Relaxed structures from a DFT study of interstitial O at the Ga core of the 90° Shockley partial in GaSb (F-43m)

They can include metastable forms and reference structures, such as a clean host or a free molecule. Learned potentials proposed many of the starting structures, and made any amorphous part.

The defect in the dipole's cell (Ga288OSb288, charge +2), relaxed in r2SCAN:
577
Lattice="21.2393 -21.3152 0.0118 23.7565 21.3152 -0.032 0 0 17.3492" pbc="T T T"
Sb 22.123 -18.203 0.021
Ga 24.594 -17.297 0.025
Sb 16.973 -14.643 0.012
Sb 24.483 -14.643 0.014
Ga 19.48 -13.752 0.016
Ga 26.943 -13.703 0.008
Sb 11.88 -11.107 0.021
Sb 19.443 -11.09 0.008
Sb 26.915 -11.064 0
Ga 21.951 -10.206 0.005
Sb 21.984 -7.546 0.001
Ga 24.49 -6.651 -0.002
Ga 31.918 -6.695 0.012
Ga 9.34 -6.608 0.015
Sb 24.609 -3.992 -0.006
Sb 31.967 -4.045 0.011
Sb 9.261 -3.916 0.014
Ga 4.16 -3.1 0.026
Ga 1.244 0.457 0.043
Ga 14.981 0.624 0.043
Sb 22.844 3.108 -0.013
Sb 38.35 3.059 0.006
Sb 8.238 3.181 0.003
Ga 25.374 4.019 -0.01
Ga 40.846 4.014 -0.006
Sb 33.093 6.6 0.022
Sb 18.035 6.664 -0.007
Sb 25.497 6.676 -0.007
Ga 35.625 7.512 -0.005
Ga 20.53 7.551 -0.011
Ga 28.023 7.557 -0.001
Sb 20.565 10.201 -0.004
Sb 28.07 10.224 -0.003
Ga 15.612 11.055 0.02
Ga 23.055 11.104 -0.011
Ga 30.592 11.11 0.012
Sb 23.026 13.761 -0.011
Sb 30.58 13.79 -0.003
Ga 18.059 14.576 -0.018
Ga 25.52 14.656 -0.011
Sb 25.42 17.314 -0.015
Ga 20.408 18.182 -0.015
Sb 3.799 -0.444 0.124
Ga 33.07 3.907 0.067
Sb 15.586 13.688 0.064
Ga 34.469 -3.259 0.186
Ga 8.752 0.57 0.162
O 13.051 0.426 0.295
Sb 34.989 -0.681 0.695
Sb 37.628 -0.658 1.919
Ga 12.197 0.825 1.95
Sb 13.239 -3.912 2.04
Sb 30.622 -11.077 2.145
Ga 13.172 -6.605 2.105
Ga 15.844 -3.078 2.13
Sb 31.102 -0.496 2.116
Sb 16.234 -0.431 2.147
Sb 23.719 -0.444 2.137
Ga 18.786 0.452 2.139
Ga 26.273 0.465 2.084
Ga 42.521 0.471 2.142
Sb 26.628 3.11 2.144
Sb 11.758 3.38 2.099
Ga 9.401 7.615 2.106
Sb 21.659 17.287 2.15
Ga 24.128 18.194 2.15
Sb 18.389 -18.195 2.182
Ga 20.876 -17.292 2.188
Sb 20.75 -14.641 2.18
Sb 28.177 -14.591 2.167
Ga 15.655 -13.806 2.182
Ga 23.239 -13.75 2.18
Sb 15.651 -11.118 2.173
Sb 23.198 -11.096 2.17
Ga 33.124 -10.275 2.157
Ga 10.619 -10.183 2.193
Ga 18.174 -10.218 2.179
Ga 25.685 -10.194 2.172
Sb 33.114 -7.652 2.161
Sb 10.631 -7.482 2.187
Sb 18.215 -7.544 2.18
Sb 25.713 -7.545 2.165
Ga 20.741 -6.663 2.171
Ga 28.207 -6.665 2.158
Sb 5.478 -3.957 2.199
Sb 20.864 -3.999 2.172
Sb 28.302 -4.011 2.156
Ga 38.008 -3.272 2.167
Ga 30.797 -3.152 2.182
Ga 23.391 -3.093 2.158
Ga 7.989 -3.008 2.226
Sb 4.593 3.109 2.183
Sb 19.114 3.097 2.154
Ga 36.933 3.853 2.167
Ga 21.626 4.002 2.152
Ga 29.201 3.969 2.155
Ga 7.01 4.095 2.168
Ga 14.286 4.13 2.151
Sb 29.289 6.643 2.159
Sb 36.882 6.562 2.157
Sb 21.749 6.656 2.157
Sb 14.333 6.751 2.162
Ga 31.836 7.498 2.204
Ga 16.836 7.556 2.167
Ga 24.253 7.565 2.159
Sb 16.848 10.19 2.183
Sb 24.303 10.224 2.161
Sb 31.864 10.194 2.179
Ga 19.327 11.084 2.165
Ga 26.811 11.12 2.162
Sb 19.292 13.731 2.166
Sb 26.797 13.785 2.16
Ga 21.767 14.634 2.158
Ga 29.308 14.688 2.168
Sb 23.788 20.853 2.164
Ga 35.59 -6.811 2.273
Ga 5.122 0.475 2.258
Sb 34.285 3.008 2.29
Sb 35.563 -4.182 2.375
Sb 7.751 -0.336 2.437
Ga 33.548 0.444 2.609
Sb 12.664 -0.494 4.153
Sb 41.236 -0.466 4.247
Ga 38.659 0.45 4.201
Ga 29.868 0.45 4.234
Sb 16.969 -14.658 4.344
Sb 24.476 -14.65 4.349
Ga 19.479 -13.765 4.346
Sb 19.447 -11.104 4.34
Sb 26.901 -11.105 4.339
Ga 14.394 -10.182 4.333
Ga 21.953 -10.215 4.339
Ga 29.381 -10.238 4.322
Sb 21.989 -7.557 4.332
Sb 29.38 -7.609 4.326
Sb 14.415 -7.487 4.313
Ga 31.881 -6.843 4.33
Ga 24.49 -6.653 4.33
Ga 16.957 -6.621 4.341
Sb 31.882 -4.228 4.326
Sb 24.607 -3.998 4.322
Sb 17.045 -3.943 4.348
Ga 12.021 -3.112 4.259
Ga 19.616 -3.088 4.33
Ga 27.112 -3.103 4.32
Sb 27.378 -0.45 4.292
Ga 1.266 0.462 4.328
Ga 22.49 0.458 4.319
Sb 15.424 3.125 4.301
Sb 22.847 3.105 4.316
Sb 38.319 3.092 4.32
Ga 17.925 3.998 4.326
Ga 25.38 4.007 4.311
Ga 40.842 3.999 4.31
Ga 10.589 4.209 4.35
Sb 18.028 6.647 4.336
Sb 25.503 6.67 4.32
Sb 10.628 6.813 4.288
Ga 20.522 7.538 4.327
Ga 35.626 7.497 4.336
Ga 13.121 7.614 4.337
Ga 28.03 7.558 4.322
Sb 13.119 10.234 4.336
Sb 20.56 10.189 4.328
Sb 28.081 10.23 4.325
Ga 23.047 11.096 4.33
Ga 30.604 11.13 4.338
Sb 23.017 13.752 4.327
Sb 30.611 13.818 4.333
Ga 18.059 14.598 4.344
Ga 25.508 14.645 4.325
Sb 25.397 17.301 4.319
Ga 20.416 18.199 4.314
Sb 22.126 -18.203 4.355
Ga 24.596 -17.297 4.366
Ga 26.945 -13.746 4.353
Sb 11.879 -11.118 4.356
Ga 9.376 -6.536 4.366
Sb 39.223 -4.071 4.36
Sb 9.373 -3.825 4.376
Ga 4.126 -3.111 4.355
Sb 3.786 -0.45 4.357
Sb 19.918 -0.436 4.359
Ga 15.167 0.47 4.378
Sb 30.429 3.065 4.352
Sb 8.168 3.243 4.369
Sb 33.087 6.589 4.405
Ga 15.621 11.039 4.362
Sb 15.606 13.664 4.403
Ga 34.292 -3.285 4.54
Ga 33.053 3.894 4.465
Ga 8.789 0.686 4.743
Sb 33.801 -0.693 5.066
Ga 11.026 0.677 5.83
Sb 31.147 -0.666 6.255
Sb 37.675 -0.505 6.436
Ga 42.503 0.454 6.421
Sb 11.809 3.166 6.411
Sb 18.36 -18.209 6.515
Ga 20.854 -17.309 6.522
Sb 20.737 -14.654 6.519
Sb 28.173 -14.596 6.536
Ga 15.704 -13.755 6.513
Ga 23.229 -13.764 6.52
Sb 15.676 -11.085 6.496
Sb 23.187 -11.109 6.511
Sb 30.62 -11.068 6.5
Ga 10.618 -10.188 6.525
Ga 18.195 -10.204 6.504
Ga 25.673 -10.209 6.506
Ga 33.115 -10.242 6.519
Sb 25.695 -7.562 6.502
Sb 33.111 -7.617 6.526
Sb 10.63 -7.491 6.529
Sb 18.231 -7.539 6.492
Ga 20.753 -6.658 6.495
Ga 28.188 -6.702 6.498
Ga 13.167 -6.591 6.504
Sb 28.252 -4.06 6.497
Sb 5.421 -4.01 6.518
Sb 20.875 -3.999 6.484
Sb 13.22 -3.898 6.507
Ga 30.743 -3.267 6.474
Ga 37.969 -3.169 6.509
Ga 7.906 -3.053 6.533
Ga 23.4 -3.095 6.488
Ga 15.81 -3.02 6.538
Sb 23.72 -0.446 6.479
Ga 26.237 0.482 6.471
Sb 4.573 3.118 6.532
Sb 19.118 3.094 6.496
Sb 26.603 3.123 6.491
Ga 14.289 4.039 6.485
Ga 21.631 3.994 6.486
Ga 29.158 4.004 6.488
Ga 37.04 3.982 6.527
Sb 14.325 6.678 6.485
Sb 21.751 6.653 6.494
Sb 29.271 6.667 6.501
Sb 36.949 6.65 6.503
Ga 16.816 7.538 6.507
Ga 24.256 7.549 6.491
Ga 31.811 7.536 6.54
Ga 9.399 7.622 6.479
Sb 16.843 10.176 6.528
Sb 24.297 10.208 6.495
Sb 31.854 10.216 6.516
Ga 19.328 11.064 6.499
Ga 26.803 11.094 6.496
Sb 19.304 13.708 6.497
Sb 26.773 13.756 6.493
Ga 21.768 14.645 6.494
Ga 29.277 14.645 6.496
Sb 21.664 17.303 6.488
Ga 24.136 18.207 6.488
Sb 23.815 20.869 6.466
Ga 35.599 -6.797 6.577
Sb 35.571 -4.168 6.646
Sb 7.324 -0.435 6.637
Ga 4.847 0.459 6.58
Ga 18.679 0.454 6.555
Sb 34.518 3.059 6.635
Ga 7.005 4.086 6.559
Sb 16.078 -0.357 6.711
Ga 35.245 0.489 6.945
Sb 11.029 -0.429 8.274
Ga 30.126 0.454 8.534
Sb 14.45 -7.538 8.643
Ga 11.701 -3.025 8.563
Sb 20.014 -0.464 8.646
Sb 41.406 -0.466 8.635
Sb 27.535 -0.449 8.577
Ga 38.917 0.433 8.556
Ga 22.524 0.462 8.638
Sb 30.463 3.094 8.63
Ga 10.668 4.109 8.592
Sb 10.639 6.732 8.621
Sb 22.108 -18.208 8.697
Ga 24.574 -17.3 8.702
Sb 16.974 -14.647 8.687
Sb 24.478 -14.646 8.691
Ga 19.482 -13.756 8.689
Ga 26.938 -13.704 8.689
Sb 11.879 -11.109 8.697
Sb 19.445 -11.094 8.678
Sb 26.913 -11.064 8.679
Ga 14.405 -10.216 8.67
Ga 21.951 -10.206 8.678
Ga 29.4 -10.185 8.667
Sb 21.985 -7.545 8.671
Sb 29.423 -7.545 8.672
Ga 16.985 -6.658 8.664
Ga 31.918 -6.693 8.686
Ga 9.297 -6.638 8.695
Ga 24.489 -6.648 8.67
Sb 39.216 -4.098 8.654
Sb 9.207 -3.972 8.701
Sb 17.107 -3.995 8.65
Sb 24.608 -3.988 8.662
Sb 31.968 -4.043 8.686
Ga 4.144 -3.106 8.701
Ga 19.657 -3.111 8.658
Ga 27.118 -3.089 8.659
Ga 1.226 0.451 8.72
Sb 8.257 3.118 8.677
Sb 22.847 3.108 8.659
Sb 38.351 3.058 8.682
Sb 15.519 3.244 8.669
Ga 33.067 3.906 8.741
Ga 25.373 4.015 8.662
Ga 40.848 4.01 8.669
Ga 17.997 4.068 8.664
Sb 33.092 6.599 8.697
Sb 18.066 6.697 8.673
Sb 25.493 6.67 8.667
Ga 28.017 7.547 8.673
Ga 35.624 7.511 8.669
Ga 13.123 7.574 8.651
Ga 20.551 7.573 8.665
Sb 13.123 10.197 8.656
Sb 20.575 10.216 8.672
Sb 28.058 10.209 8.672
Ga 15.61 11.056 8.696
Ga 23.061 11.111 8.664
Ga 30.576 11.088 8.687
Sb 15.587 13.69 8.739
Sb 23.024 13.766 8.664
Sb 30.551 13.758 8.673
Ga 18.06 14.578 8.658
Ga 25.516 14.655 8.664
Sb 25.409 17.311 8.661
Ga 20.413 18.184 8.66
Sb 3.765 -0.452 8.792
Ga 8.566 0.441 8.784
Ga 34.471 -3.258 8.861
Ga 14.937 0.687 8.968
Sb 34.992 -0.68 9.371
Ga 12.664 0.675 9.995
Sb 37.632 -0.658 10.594
Sb 13.235 -3.881 10.67
Sb 11.876 3.156 10.711
Sb 28.179 -14.61 10.836
Sb 15.654 -11.123 10.845
Sb 23.196 -11.096 10.846
Sb 30.622 -11.087 10.823
Ga 33.12 -10.272 10.829
Ga 18.177 -10.223 10.848
Ga 25.681 -10.19 10.847
Sb 18.219 -7.551 10.843
Sb 33.113 -7.65 10.836
Sb 25.71 -7.54 10.839
Ga 20.744 -6.664 10.841
Ga 28.202 -6.657 10.835
Ga 13.174 -6.572 10.766
Sb 20.871 -4.001 10.837
Sb 28.298 -4.004 10.831
Ga 38.009 -3.272 10.842
Ga 15.86 -3.054 10.793
Ga 23.396 -3.091 10.829
Sb 31.096 -0.494 10.788
Sb 16.423 -0.437 10.84
Sb 23.73 -0.442 10.803
Ga 18.91 0.453 10.84
Ga 26.278 0.467 10.755
Ga 42.532 0.47 10.831
Sb 19.148 3.106 10.831
Sb 26.627 3.112 10.82
Ga 36.932 3.852 10.842
Ga 21.645 4.008 10.833
Ga 29.2 3.969 10.831
Ga 7.009 4.069 10.802
Ga 14.281 4.162 10.796
Sb 29.289 6.643 10.834
Sb 36.882 6.561 10.831
Sb 21.761 6.662 10.833
Sb 14.351 6.768 10.836
Ga 9.404 7.603 10.781
Ga 16.846 7.573 10.841
Ga 24.259 7.566 10.836
Sb 24.303 10.224 10.837
Ga 19.334 11.094 10.841
Ga 26.808 11.115 10.838
Sb 19.296 13.739 10.842
Sb 26.787 13.777 10.837
Ga 21.771 14.64 10.836
Ga 29.294 14.676 10.844
Sb 21.661 17.292 10.828
Ga 24.13 18.197 10.83
Sb 18.387 -18.197 10.861
Ga 20.873 -17.294 10.868
Sb 20.748 -14.642 10.857
Ga 15.656 -13.81 10.855
Ga 23.237 -13.751 10.856
Ga 10.62 -10.177 10.868
Sb 10.636 -7.478 10.854
Ga 35.59 -6.811 10.948
Sb 5.454 -3.975 10.876
Ga 30.795 -3.15 10.856
Ga 7.957 -3.034 10.91
Ga 5.064 0.463 10.942
Sb 4.583 3.104 10.854
Ga 31.836 7.499 10.879
Sb 16.856 10.202 10.858
Sb 31.865 10.195 10.853
Sb 23.804 20.857 10.862
Sb 35.564 -4.181 11.05
Sb 34.283 3.009 10.964
Sb 7.644 -0.373 11.103
Ga 33.544 0.444 11.281
Sb 12.711 -0.406 12.491
Ga 12.081 -2.994 12.887
Sb 41.235 -0.466 12.927
Ga 38.658 0.45 12.878
Ga 29.865 0.451 12.911
Sb 15.439 3.11 12.931
Ga 10.659 4.118 12.899
Sb 10.651 6.746 12.93
Sb 22.128 -18.205 13.036
Ga 24.598 -17.301 13.035
Sb 16.969 -14.657 13.021
Sb 24.476 -14.652 13.025
Ga 19.478 -13.764 13.022
Ga 26.946 -13.75 13.013
Sb 11.881 -11.117 13.028
Sb 19.445 -11.103 13.015
Sb 26.9 -11.107 13.01
Ga 14.395 -10.182 13.001
Ga 21.951 -10.214 13.014
Ga 29.38 -10.235 12.992
Sb 21.987 -7.555 13.007
Sb 29.377 -7.606 13
Sb 14.421 -7.489 12.965
Ga 31.879 -6.842 13.004
Ga 24.487 -6.65 13.006
Ga 16.967 -6.636 13.006
Ga 9.391 -6.514 13.029
Sb 31.88 -4.227 13
Sb 39.223 -4.071 13.037
Sb 17.069 -3.967 12.994
Sb 24.606 -3.995 12.998
Sb 9.421 -3.798 13.029
Ga 4.129 -3.111 13.036
Ga 19.635 -3.097 13.002
Ga 27.109 -3.098 12.997
Sb 20.009 -0.451 13.048
Sb 27.374 -0.445 12.971
Ga 15.179 0.443 12.971
Ga 1.286 0.462 13.04
Ga 22.551 0.459 13.01
Sb 22.859 3.109 13
Sb 30.428 3.065 13.028
Sb 38.318 3.092 12.996
Sb 8.195 3.245 13.003
Ga 17.925 3.996 12.989
Ga 25.388 4.012 12.993
Ga 40.841 3.999 12.988
Sb 18.036 6.647 13.005
Sb 25.51 6.675 12.998
Ga 20.526 7.54 13
Ga 35.626 7.497 13.011
Ga 13.119 7.621 12.993
Ga 28.035 7.563 12.999
Sb 13.115 10.238 13.008
Sb 20.563 10.191 13.003
Sb 28.086 10.236 13.001
Ga 15.62 11.039 13.035
Ga 23.05 11.099 13.006
Ga 30.61 11.14 13.011
Sb 23.019 13.754 13.005
Sb 30.623 13.83 13.003
Ga 18.058 14.598 13.02
Ga 25.51 14.647 13.004
Sb 25.399 17.303 13
Ga 20.416 18.199 12.992
Sb 3.815 -0.448 13.086
Ga 33.052 3.895 13.14
Sb 33.087 6.59 13.08
Sb 15.606 13.664 13.079
Ga 34.29 -3.285 13.214
Ga 8.768 0.68 13.333
Sb 33.797 -0.693 13.739
Ga 11.086 0.694 14.214
Sb 31.145 -0.667 14.93
Sb 13.249 -3.907 15.123
Ga 30.741 -3.268 15.15
Sb 37.668 -0.506 15.108
Ga 42.499 0.456 15.102
Sb 11.816 3.146 15.052
Ga 14.283 4.045 15.087
Sb 14.322 6.683 15.14
Ga 9.415 7.603 15.106
Sb 18.363 -18.207 15.193
Ga 20.858 -17.306 15.2
Sb 20.737 -14.651 15.195
Sb 28.18 -14.587 15.199
Ga 15.702 -13.752 15.187
Ga 23.229 -13.763 15.193
Sb 15.674 -11.082 15.169
Sb 23.186 -11.108 15.186
Sb 30.626 -11.081 15.157
Ga 10.622 -10.183 15.198
Ga 18.194 -10.204 15.181
Ga 25.673 -10.211 15.176
Ga 33.116 -10.242 15.191
Sb 25.694 -7.563 15.176
Sb 33.11 -7.618 15.201
Sb 10.641 -7.483 15.191
Sb 18.231 -7.541 15.169
Ga 20.753 -6.661 15.174
Ga 28.186 -6.701 15.172
Ga 13.18 -6.599 15.155
Sb 28.25 -4.06 15.172
Sb 5.451 -3.988 15.192
Sb 20.879 -4.003 15.165
Ga 37.966 -3.17 15.184
Ga 7.953 -3.051 15.182
Ga 15.839 -3.081 15.186
Ga 23.404 -3.096 15.169
Sb 16.152 -0.426 15.245
Sb 23.738 -0.448 15.18
Ga 18.738 0.452 15.208
Ga 26.25 0.484 15.163
Sb 4.592 3.117 15.201
Sb 19.11 3.095 15.166
Sb 26.609 3.126 15.172
Ga 21.629 3.996 15.166
Ga 29.162 4.007 15.167
Ga 37.038 3.983 15.202
Ga 7.017 4.099 15.182
Sb 21.751 6.654 15.169
Sb 29.275 6.671 15.177
Sb 36.949 6.651 15.177
Ga 16.816 7.535 15.171
Ga 31.814 7.541 15.216
Ga 24.258 7.554 15.168
Sb 16.842 10.173 15.201
Sb 24.303 10.213 15.171
Sb 31.858 10.223 15.189
Ga 19.327 11.062 15.172
Ga 26.811 11.104 15.171
Sb 19.303 13.706 15.173
Sb 26.789 13.768 15.169
Ga 21.768 14.644 15.171
Ga 29.297 14.663 15.168
Sb 21.664 17.301 15.165
Ga 24.136 18.207 15.168
Sb 23.811 20.868 15.154
Ga 35.598 -6.798 15.251
Sb 35.569 -4.169 15.32
Ga 4.946 0.467 15.299
Sb 34.517 3.06 15.309
Sb 7.483 -0.412 15.369
Ga 35.239 0.489 15.618
Sb 11.322 -0.443 16.733
Ga 11.824 -3.076 17.242
Ga 38.907 0.434 17.228
Ga 30.133 0.453 17.213
Ga 10.643 4.152 17.188
Ga 14.405 -10.213 17.344
Ga 29.405 -10.194 17.328
Sb 29.425 -7.552 17.34
Sb 14.448 -7.533 17.314
Ga 16.985 -6.663 17.344
Sb 39.212 -4.1 17.328
Sb 17.107 -3.999 17.333
Ga 19.657 -3.114 17.338
Ga 27.119 -3.092 17.337
Sb 19.99 -0.465 17.338
Sb 27.544 -0.452 17.262
Sb 41.391 -0.469 17.306
Ga 22.511 0.463 17.327
Sb 30.467 3.094 17.306
Sb 15.422 3.225 17.315
Ga 17.946 4.022 17.335
Sb 10.641 6.766 17.28
Ga 13.134 7.574 17.314
Sb 13.126 10.197 17.33
